Simulation summary

Crystal  Symmetry  Case  Functional  Remark  Result  measured
MgHf2O5  Cmcm  -  DFT-PBEsol  doubtful  hole mass (harmonic mean over directions) 0.999 m_e  -
CdHgSSe  P3m1  +1% biaxial strain in the (0001) plane  DFT (LDA)  -  volume 26.2 Å³ per atom  -
CaCo2CO  Fmmm  at 8 GPa  PET-OMat-S (machine-learned potential)  doubtful: it relaxed to a cell whose proportions differ from the given one's by over 8%  volume 12.6 Å³ per atom  -
Ta3SbSe10  Pm  -  DFT-PBE  -  density 5.451 g/cm³; mean distance to the nearest neighbour 2.508 Å; lattice constant a 6.568 Å; lattice constant b 4.086 Å; lattice constant c 16.62 Å; β of the conventional cell 96.80 °  -
zinc-blende aluminum phosphide  -  -  WC  doubtful: it includes the strain energy of another functional's geometry  energy relative to the wurtzite structure -4.68 meV/atom  -
WMo2N3  P-3m1  -  PET-MAD-S 1.6 (machine-learned potential)  -  volume 10.0 Å³ per atom  -
Hf2Zr2C3N  R3m  -0.75% uniaxial strain along [0001]  DFT-PBE  -  mean transverse strain 0.156 %  -
cubic zinc telluride  -  -  DFT-PBE  doubtful  static dielectric constant 12.1  static permittivity 10.1 (zincblende, single crystal)